{"formula": "rubidium manganese trichloride (RbMnCl3)", "sg": "P4/mbm, #127", "case": "parallel magnetic moments", "xc": "N12", "largest spin moment on one atom [μB]": 4.417, "experiment": "RbMnCl3 (phase not stated): ordered moment 4.2 μB (for Mn, 4.2 K, from (102) magnetic line, neutron diffraction)"}
{"formula": "LaPt2Pb2", "sg": "P4/nmm, #129", "case": "lattice parameters set to LaPt2Ge2 values", "xc": "DFT-r2SCAN", "mean distance to the nearest neighbour [Å]": 2.652, "mean distance from the Pb site to its first shell of neighbours [Å]": 2.539}
{"formula": "NbSi", "sg": "Cmmm, #65", "xc": "optB88-vdW", "density of states within about 0.2 eV of the Fermi level [states/eV per atom]": 0.551, "mean Fermi velocity [10⁵ m/s]": 6.849}
{"formula": "HfZr2VN4", "sg": "Cm, #8", "xc": "PBEsol+DMFT", "largest lasting moment of a d shell in the paramagnet [μB]": 1.995, "largest instantaneous moment of a d shell [μB]": 2.457}
{"formula": "Rh2CoPb", "sg": "I4/mmm", "xc": "DFT-PBEsol", "Young's modulus (Hill average) [GPa]": 162.7, "elastic constant C11 [GPa]": 229.2, "elastic constant C12 [GPa]": 164.6, "elastic constant C13 [GPa]": 174.7, "elastic constant C33 [GPa]": 262.4, "elastic constant C44 [GPa]": 87.33}
{"formula": "YbFe2O4", "sg": "R-3m, #166", "xc": "DFT-r2SCAN", "remark": "4f moments left out", "net magnetic moment [μB/atom]": 1.42}
{"formula": "Rb3FeH6", "sg": "Fm-3m, #225", "xc": "DFT-PBEsol", "formation energy [eV/atom]": -0.15}
{"formula": "Fe7Ge", "sg": "Fm-3m, #225", "xc": "DFT-r2SCAN", "volume [Å³/atom]": 12.2}